DFT results

crystal; system; theory; remark; built-in bias from the top-minus-bottom electron barrier difference at zero electric displacement [V]
a shorted capacitor of wurtzite Al0.67Sc0.33N (0001) between W(110) electrodes; 8 cation planes thick, ordered alloy with zigzag chains of the rarer cation, bcc W strained to fit the film, abrupt single-domain model, with 2/3 N added for each outermost cation at its top interface; r²SCAN+rVV10; "not checked against measurements; an electrode reconstructed; such voltages were far off in lab checks, mostly with the wrong sign"; 0.77
shorted metal-ferroelectric-metal structure of Pca2_1 Hf0.5Zr0.5O2(001) with W(110) as top and bottom electrodes; 8 cation planes thick, ordered alloy, bcc W strained to fit the film, abrupt single-domain model, polarization relative to cubic fluorite, Pt replacing the metal in the top electrode's first plane; PBEsol on r²SCAN+rVV10 geometries; "not checked against measurements; an electrode reconstructed; such voltages were far off in lab checks, mostly with the wrong sign"; 0.67